DFT results

| Formula | Space group | Method | Theoretical energy gap of the photodiode's absorbing layer [eV] |
|---|---|---|---|
| Li2B2S5 | Cmcm | HSE06, without spin-orbit coupling | 3.47 |